We ran r2SCAN+rVV10//rev-vdW-DF2 on the reaction Ni(dmap)2* → Ni(CH3N(CH3)CH2C(CH3)O)(dmap)* + H* on Al/Ni-terminated NiAl(110) precovered with 1.8 dmap per nm² (1.64 nm² cell, dmap: 1-dimethylamino-2-propoxide) (remark: the same calculation in rev-vdW-DF2 missed its lab check on clean surfaces' barriers; the barrier may be too high, as the path starts above the reactants' lowest state; the layer rearranges into a higher form than its reference, and a lower one may exist; the search may have missed a lower arrangement of the layer; it binds differently on the clean surface) and found that its ΔETS relative to the clean surface (gas-phase reference for both) is 2.00 eV.